* MgZn3Se3Te (R3m): r2SCAN meta-GGA calculated Eg (direct) 1.237 eV
* OsBiSe (P2_1/c), (010) facet, film thickness 6.4 Å: r2SCAN meta-GGA calculated Eg (direct) 0.324 eV
* In2HfO5 (Cmcm): HISS+SOC calculated Eg (direct) 5.122 eV, hole effective mass (harmonic mean over directions) 1.371 m0
* K2LiGaAs2 (Cmce), (110) facet, film thickness 4.8 Å: HSE06 hybrid DFT calculated Eg (direct) 1.634 eV
* HfPtS3Se (Pm), two-dimensional (2D) nanosheet, 2-layer: HSE03 calculated Eg (direct) 1.623 eV, hole effective mass (harmonic mean over directions) 0.610 m0
* Cd3Hg2STe4 (R3m), (11-20) facet, film thickness 4.5 Å: HSE06 hybrid DFT calculated Eg (direct) 2.455 eV
* Cd4SnS5 (I4/mmm), (100) surface, 7.7 Å film: HSE06 hybrid DFT calculated Eg (direct) 1.195 eV
* KCl3 (P-1): r2SCAN meta-GGA calculated Eg (direct) 2.757 eV
* Sr2ScO3F (P4/nmm), (100) facet, film thickness 4.0 Å: r2SCAN meta-GGA calculated Eg (direct) 3.823 eV
* CdSn5Se6 (C2/m), (010) facet, film thickness 18.8 Å: HSE06 hybrid DFT calculated Eg (direct) 0.365 eV
* RbTlS (P3m1), (11-20) facet, film thickness 4.3 Å: HSE06 hybrid DFT calculated Eg (direct) 2.521 eV
* HfZrS2Se2 (C2/m), two-dimensional (2D) nanosheet, 1-layer-thick film: HSE03 calculated Eg (direct) 1.413 eV, hole effective mass (harmonic mean over directions) 0.228 m0
* CsHSe (P2_1/m), (010) facet, film thickness 11.1 Å: HSE06 hybrid DFT calculated Eg (direct) 3.617 eV
* Mg2CdZnSe4 (I-42m), (100) surface, 5.9 Å film: HISS calculated Eg (direct) 1.985 eV
* MoSeTe (Imm2): r2SCAN+rVV10+SOC calculated Eg (direct) 1.029 eV
* SrCa2Te3 (Immm), (010) facet, film thickness 9.6 Å: optB88-vdW calculated Eg (direct) 1.863 eV
* LuScO3 (Pnma), (100) surface, 8.4 Å film: vdW-DF-cx calculated Eg (direct) 3.162 eV
* SrPtWO6 (P312), (11-20) surface, 7.9 Å film: SCAN+rVV10 (remark: doubtful: a missing or small moment may come from starting with too little spin, or none) calculated Eg (direct) 0.342 eV
* Pb4CdS5 (Immm): HSE06 hybrid DFT calculated Eg (direct) 1.249 eV
* MgPb2S2Se (P-3m1): DFT (PBEsol) calculated Eg (direct) 0.688 eV
* CdZn2STe2 (Imm2): HSE06 hybrid DFT calculated Eg (direct) 1.593 eV
* NiS2 (P21/c), sheet, 4 layers: HISS calculated Eg (direct) 2.563 eV
* Mg3HfTi2N6 (C2/m), (010) facet, film thickness 4.6 Å: HSE06 hybrid DFT calculated Eg (direct) 1.249 eV
* CsO (Cmce), (110) facet, film thickness 13.3 Å: HSE06 hybrid DFT calculated Eg (direct) 1.948 eV